DFT results

single V atom on free-standing ML 1H-MoTe2 with one empty Te column, adsorption site, 61-atom periodic sheet by r2SCAN+rVV10 -> highest occupied level relative to vacuum on the atom side -4.60 eV, E_LUMO − E_vac (atom side) -4.05 eV